Simulation summary

## rhombohedral ordered Ga₀.₄Al₀.₆ [R3̄m]
revTPSS results
E_f: -0.01 eV/atom

## InBS2 [I4/mcm]
HSE06+D3 results
E_f: -0.50 eV/atom

## Ti3Ta3N7 [P1]
GGA-PBEsol results
E_f: -1.55 eV/atom

## orthorhombic cesium manganese tin oxide Cs₂MnSnO₄ [Pca2₁]
r2SCAN+U results
E_f: -1.83 eV/atom